DFT results

Within r2SCAN+rVV10, the (100) surface of LaSbTe (P4/nmm) (ending in LaSbTe over LaSbTe) is found to have a mean in-plane tensile surface stress of 0.5 N/m.

F replacing O in lanthanum vanadate (LaVO4) (P21/c) (site 4e at 0.39 0.22 0.12, in the growth that favours it most) was studied in r2SCAN with HSE06 band edges (remark: further charges may be stable), where its defect formation energy at the valence band maximum (q = +1) equals -2.53 eV and its defect formation energy at the valence band maximum (q = 0) equals 1.05 eV.

Within r²SCAN, a random solid solution of Sc0.5Y0.5Se (Fm-3m) is found to have a volume of 22 Å3/atom.

Al on Hf's site in Tl2HfSe3 (P21/m) (in the growth that favours it most) was studied in r2SCAN+rVV10 with HSE06 band edges, where its defect formation energy at the valence band maximum (q = 0) equals 0.66 eV and its defect formation energy at the valence band maximum (q = -1) equals 0.67 eV.